Simulation summary

## SrCaTe4 (space group P4/nbm), +1.6% uniaxial strain along [110], other dimensions held
r²SCAN results
energy difference ΔE with respect to the unstrained lattice: 2.452 meV/atom
uniaxial normal stress (compression negative): 1.507 GPa

## monoclinic C₈H₆Te₂ (space group P2₁/c), at a pressure of 0.5 GPa
HSE06+D3 results
calculated smallest direct gap: 2.694 eV
harmonic mean of the directional hole effective masses: 1.075 m_0

## Ti4VSn3 (space group I4/mmm)
MN15-L results
near-Fermi-level density of states (DOS, window half-width ≈ 0.2 eV): 0.688 states/eV per atom
maximum atom-resolved spin moment: 1.776 μB

## AgCu (space group R-3m), +0.75% uniaxial strain along [0001]
vdW-DF-cx results
calculated band gap: 0.00 eV

## Mg2In2O5 (space group P63/mmc)
GGA-PBEsol results
remark: doubtful
harmonic mean of the directional hole effective masses: 3.379 m_0

## tetragonal Mn₅Fe₂Pt₃ (space group P4/mmm)
HSE results
remark: doubtful: it includes the strain energy of another functional's geometry
ΔE_f: -0.09 eV atom⁻¹

## tetragonal Y₂ZnIn (space group P4/mmm)
PET-MAD-S 1.6 (machine-learned potential) results
elastic constant C44: 41.05 GPa
ν (Hill average): 0.288
longitudinal acoustic velocity (polycrystalline average): 3.977 km s⁻¹
shear sound speed (polycrystalline): 2.171 km s⁻¹
Debye temperature (elastic): 247.9 K

## tetragonal Ba₄Bi₂S (space group I4/mmm), at a pressure of 4.5 GPa
r²SCAN results
harmonic mean of the directional hole effective masses: 0.534 m_0